First-principles data

compound  case  theory  remark  activation energy from the adsorbed reactant [eV]
the reaction Ru(tmm)(CO)2* → Ru(tmm)(CO)* + CO* on Ru(0001)  tmm: trimethylenemethane  optB88-vdW//rev-vdW-DF2  the same calculation in rev-vdW-DF2 missed its lab check; the barrier may be too low, as DFT didn't follow the whole path  0.43